Simulation summary

Within r2SCAN, Cu1 Hg1 Na1 S4 Sn1 (space group I-4, No. 82) (on the lattice of AgCuHgSnS4) is found to have a lowest Γ-point phonon frequency excluding acoustic modes (imaginary reported as negative) of 35.42 cm-1. Mn2 Mo1 O6 (space group P-31m, No. 162) was studied in r2SCAN, where its lowest Γ-point phonon frequency excluding acoustic modes (imaginary reported as negative) equals 210.6 cm-1. Within MACE-MPA-0 (machine-learned potential), Heusler ZrRu2Sn (-0.5% biaxial strain in the (001) plane) is found to have a lowest Γ-point phonon frequency excluding acoustic modes (imaginary reported as negative) of 195.1 cm-1. Within r²SCAN+D3(BJ)-ATM, Ca2NI (space group P63/mmc) (+3% biaxial strain in the (10-10) plane, other dimensions held) is found to have a lowest Γ-point phonon frequency excluding acoustic modes (imaginary reported as negative) of 46.18 cm-1, a mean electronic dielectric constant ε∞ of 5.077 and an orientationally averaged refractive index in the long-wavelength limit of 2.253. Within r2SCAN, Mg3HfTi2N6 (space group C2/m) is found to have a lowest Γ-point phonon frequency excluding acoustic modes (imaginary reported as negative) of 30.31 cm-1. fluorite-type PtSn2 (space group Fm-3m, No. 225) (+2% biaxial strain in the (111) plane, other dimensions held) was studied in PBEsol, where its lowest Γ-point phonon frequency excluding acoustic modes (imaginary reported as negative) equals 113.9 cm-1. Nb5Ru (space group P4/mmm) (+1.6% uniaxial strain along [100]) was studied in r2SCAN, where its lowest Γ-point phonon frequency excluding acoustic modes (imaginary reported as negative) equals 76.06 cm-1. Hg1 Mg2 Se8 Zn5 (space group P3m1, No. 156) (on the lattice of Mg2HgZn5S8) was studied in PBEsol, where its lowest Γ-point phonon frequency excluding acoustic modes (imaginary reported as negative) equals -27.02 cm-1. Within rVV10, ordered Zr0.5Ti0.5Se2 (space group P2/m, No. 10) (+3% biaxial strain in the (100) plane) is found to have a lowest Γ-point phonon frequency excluding acoustic modes (imaginary reported as negative) of -73.42 cm-1. Within r2SCAN, Ag2 O4 P1 Tl1 (space group I-42m, No. 121) is found to have a lowest Γ-point phonon frequency excluding acoustic modes (imaginary reported as negative) of 11.73 cm-1. Within r2SCAN, Ag2 Cl6 Sn1 (space group R-3, No. 148) is found to have a lowest Γ-point phonon frequency excluding acoustic modes (imaginary reported as negative) of 19.68 cm-1, a mean electronic dielectric constant ε∞ of 3.337 and an orientationally averaged refractive index in the long-wavelength limit of 1.827. Within PBEsol, Al3 As2 Sb1 (space group I-4m2, No. 119) is found to have a lowest Γ-point phonon frequency excluding acoustic modes (imaginary reported as negative) of 67.84 cm-1, an isotropic average of the lattice thermal conductivity tensor at room temperature of 33.32 W/(m·K), a lattice contribution to the thermal conductivity normal to the c axis at room temperature of 37.26 W/(m·K) and an average κL at room temperature (isotopically pure) of 33.74 W/(m·K). Within PET-MAD-S 1.6 (machine-learned potential), B1 In3 P2 Sb2 (space group Pmm2, No. 25) is found to have a lowest Γ-point phonon frequency excluding acoustic modes (imaginary reported as negative) of -39.25 cm-1. LaAuInGe2 (space group I-4m2) was studied in PBEsol, where its lowest Γ-point phonon frequency excluding acoustic modes (imaginary reported as negative) equals 55.33 cm-1, its phonon-limited basal-plane resistivity at room temperature equals 46.35 micro-ohm cm, its e-ph resistivity at room temperature (I ∥ c) equals 24.61 micro-ohm cm, its EPC constant λ equals 0.687 and its average distance an electron travels between collisions at room temperature equals 5.369 nm. Co3 Ni1 (space group Pm-3m, No. 221) (at 1.5 GPa) was studied in PET-OMat-S (machine-learned potential), where its lowest Γ-point phonon frequency excluding acoustic modes (imaginary reported as negative) equals 179.4 cm-1. cubic perovskite strontium metasilicate was studied in optPBE-vdW, where its lowest Γ-point phonon frequency excluding acoustic modes (imaginary reported as negative) equals 242.2 cm-1.